Task: estimate the rev-vdW-DF2 result for rhombohedral chromium silicon tritelluride (CrSiTe3) (space group R-3).
Answer: average electron effective mass 1.02 m_e

Q: What does r²SCAN give for trigonal CrZrHfN3 (space group P3m1)?
A: The density of states N(E) averaged over approximately EF ± 0.4 eV is 0.263 states/eV per atom and the largest local magnetic moment (spin contribution) is 2.243 μ_B.

Task: estimate the PET-OMat-S (machine-learned potential) result for CaMnN2 (space group P63/mmc) (+1% biaxial strain in the (11-20) plane).
Answer: energy difference ΔE with respect to the unstrained lattice 2.856 meV/atom and mean in-plane stress σ∥ (positive = tensile) 4.143 GPa

Task: estimate the PBE result for BaFe2S3 (space group Cmcm).
Answer: density of states N(E) averaged over approximately EF ± 0.4 eV 0.591 states/eV per atom

Task: estimate the MACE-MPA-0 (machine-learned potential) result for Co3NiSi4 (space group R3) (-1.5% uniaxial strain along [1-100]).
Answer: energy difference ΔE with respect to the unstrained lattice 2.314 meV/atom and longitudinal stress in uniaxial tension (+) or compression (−) -4.596 GPa

Q: What does LDA give for orthorhombic VNbHf2O8 (space group Cmm2)?
A: The net magnetic moment μ is 0.2 μ_B/atom.

Q: What does PBE+D3(BJ) give for WMoS2Se2 (space group P3m1)?
A: The ΔHf is -0.8 eV per atom.

Q: What does MACE-MPA-0+D3(BJ) (machine-learned potential) give for trigonal GaInN2 (space group P3m1)?
A: The ΔHf is -0.3 eV per atom.

Q: What does vdW-DF-cx give for monoclinic Fe2Mn (space group C2/m) (remark: doubtful)?
A: The net magnetic moment μ is 0.0 μ_B/atom.

Q: What does PET-OMAD-S (machine-learned potential) give for LaScBiAlO6 (space group R3) (-1.2% uniaxial strain along [1-100])?
A: The energy difference ΔE with respect to the unstrained lattice is 0.771 meV/atom and the longitudinal stress in uniaxial tension (+) or compression (−) is -1.400 GPa.

Q: What does PBE+D3(BJ) give for trigonal ReMoS2Te2 (space group P3m1) (+1.6% uniaxial strain along [0001])?
A: The unit-cell parameter a is 3.276 Å, the length of lattice vector c is 13.08 Å, the ρ is 8.214 g/cc, the mean nearest-neighbor separation is 2.507 Å, the minimum distance from Re to its nearest neighbors is 2.363 Å and the maximum distance from Re to its first-shell neighbors is 2.363 Å.

Q: What does LDA give for cubic potassium hexabromostannate(IV) (K2SnBr6) (space group Fm-3m) (at 2 GPa)?
A: The average electron effective mass is 0.19 m_e.

Q: What does r²SCAN give for tetragonal AlFeLa2O6 (space group P4/mmm) (remark: doubtful)?
A: The largest local magnetic moment (spin contribution) is 3.687 μ_B.

Q: What does PBE+D3(BJ) give for trigonal Ga2In6Se5S3 (space group P3m1) (-1.5% uniaxial strain along [1-100])?
A: The average electron effective mass is 0.10 m_e.

Q: What does r²SCAN give for monoclinic In2Ag2SeS3 (space group C2)?
A: The vt (polycrystal) is 1.693 km/s and the θD from elastic constants is 193.6 K.

Task: estimate the LDA result for orthorhombic HgCd4Te5 (space group Imm2) (+0.5% uniaxial strain along [100]).
Answer: orientationally averaged effective hole mass (harmonic average) 0.088 m_e, energy difference ΔE with respect to the unstrained lattice 0.105 meV/atom and longitudinal stress in uniaxial tension (+) or compression (−) 0.200 GPa